At the r2SCAN+rVV10 level, a Pbcn ZrO2 (100) slab in vacuum (6 cation layers) (planes indexed in a 5.0 × 5.6 × 5.2 Å lattice, strained by +1.5% along both in-plane axes, bare surfaces) (remark: not checked against measurements; the Pbcn crystal isn't quite a minimum) shows a surface stress σs parallel to the 5.26 Å side of the cell (+ tensile, − compressive) of -3.61 N/m, a surface stress perpendicular to the 5.26 Å cell edge (tensile positive) of -0.56 N/m and a magnitude of the surface shear stress along the 5.26 Å cell edge of 0.00 N/m.